1. tetragonal lead scandium tantalum oxide Pb₂ScTaO₆ (space group P4/mmm, #123): MACE-MPA-0 (machine-learned potential) lowest optical phonon at the zone centre (negative if imaginary) -142.2 cm⁻¹
2. trigonal SiC (space group P3m1, #156): PET-OMAD-S (machine-learned potential) shear modulus (Hill average) 177.4 GPa, Young's modulus (Hill average) 416.5 GPa, energy relative to the P63mc structure 1.07 meV/atom, Poisson's ratio (Hill average) 0.174, Vickers hardness (empirical estimate) 26.79 GPa, longitudinal speed of sound in a polycrystal 11.82 km/s [experiment: SiC (4-layer polytype, P63mc): Young's modulus 440 GPa (ceramic, mixed 4H/6H, powder with 0.22 wt% O, 3.19 g/cm3), Knoop hardness 23.9 GPa (ceramic, 300 g load, mixed 4H/6H, powder with 0.98 wt% O, 3.12 g/cm3); SiC (6H, P63mc): Poisson's ratio 0.169 (298 K, isotropic aggregate average from single-crystal elastic constants); SiC (phase not stated): longitudinal speed of sound 11.94 km/s (typical polycrystalline ceramic, density 3.16 g/cm3); SiC (α, P63mc): shear modulus 171 GPa]
3. monoclinic scandium bismuth oxide ScBiO₃ (space group Cm, #8): PBE (remark: doubtful) hole mass (harmonic mean over directions) 1.676 m_e
4. orthorhombic lead calcium hydride PbCaH₄ (space group Pmn2₁, #31): SevenNet-l3i5 (machine-learned potential) (remark: without LO-TO splitting) highest zone-center phonon frequency 1116 cm⁻¹